First-principles data

the reaction Rh(CH2CHCH2)3* → Rh(CH2CHCH2)2(CH2CHCH)* + H* on Rh(111) precovered with 5.1 O per nm², 1.57 nm² cell by rev-vdW-DF2 (remark: this method missed its lab check on clean surfaces' barriers) => forward barrier E$_{a}$,fwd, referenced to the adsorbed reactant 0.78 eV, TS energy shift, covered minus clean surface, gas-referenced 0.17 eV
baddeleyite-type HfO$_{2}$, substitutional F impurity at the O site paired with an interstitial H atom, at the O site with 3 Hf neighbors (average distance 2.08 Å), spin moment 1 μB in the -1 charge state and 0 μB in the -2 charge state, with the -2 charge state in a metastable structure by DFT (r2SCAN) (remark: one charge is never the lowest (negative U); one charge would lose its carrier to a band; this method missed its lab check) => (-/2-) charge transition level above the VBM 4.87 eV, (-/2-) charge transition level below the CBM -0.28 eV
adsorbed CCHCHCHO on Mo(321) by r2SCAN+rVV10//rev-vdW-DF2 (remark: the same calculation in rev-vdW-DF2 missed its lab check) => formation energy E$_{f}$ with respect to gaseous CH$_{4}$, H$_{2}$O and H$_{2}$ 2.55 eV
an interstitial O2 molecule in amorphous In-Ga-Zn oxide (In:Ga:Zn = 1:1:4), at a site beside a void where it rests at charge 0 as a triplet O2 molecule, with O bonded to Zn at 2.41 Å, and O bonded to Zn at 2.22 Å by DD-PBE0 (remark: a learned potential made the glass; not checked against measurements, and a related check on crystals missed; one site in one model) => effective Hubbard correlation energy U of the defect 1.05 eV